DFT results

formula  case  method  remark  ¹¹⁵In quadrupolar coupling constant C_Q [MHz]  quadrupolar asymmetry parameter ηQ
a-InGaZnO4  In atom (with a share of the trapped electrons; neighbours O at 2.06, 2.22, 2.28 and 2.31 Å; nearest metal Ga at 2.62 Å; 1.58 Å from the defect) at an O vacancy (charge 0; the missing O was bonded to 2 In and 2 Ga; nearest metals In at 1.6 Å, Ga at 2.0 Å, Ga at 2.4 Å, In at 2.6 Å and Zn at 2.9 Å)  LAK on r2SCAN geometries  such values missed their lab check, which had only other elements; a learned potential made the glass  -353  0.23